Sc4As3Se in Cmmm by DFT (r2SCAN) => E_f -1.70 eV per atom
LiMnTiO4 in Imma, #74 by r2SCAN+U with independent particles and r2SCAN+U's gap => polarization anisotropy of the absorption onset 0.06 eV, high-frequency dielectric constant ε∞ in the independent-particle approximation 5.30, abs. coeff. (589 nm) 4.34 per μm, photovoltaic efficiency limit for an absorber thickness of 50 nm 9.5 %
Nd2InGa2 in P4/mbm, #127 by r2SCAN+rVV10, from the optical spectrum => ħω_p (Drude) 2.93 eV
NbS3-I in P-1, #2, no spin by r2SCAN+rVV10 => mean atomic volume 19.2 Å³ per atom
GeTe in Pnma, #62 by HSE06, on the structure from r2SCAN+D4 => ε∞ (HSE06) 15.70 [measured: GeTe (R3m): electronic permittivity = 36 (295 K)]
HoTaC2 in R-3m, #166, wavelength: 633, thickness: 10 by PBEsol, for the best-conducting or the mean polarisation (remark: above a zero of ε1 at 0.98 eV that is too damped to count) => energy of the first plasmon for the polarisation of highest conductivity or averaged over polarisations 19.82 eV
TiGeSi in C2/c, #15 by anisotropic Eliashberg theory in r2SCAN => anisotropic Eliashberg Tc (r2SCAN, with any spin-orbit correction) 0.0 K
CaSb2Te4 in R-3m, #166 by an independent-particle absorption spectrum (r2SCAN, shifted to HSE06's gap) => computed absorption onset offset E_onset − Eg 0.08 eV, Δn(589 nm) 0.926, real refractive index (589 nm) 5.44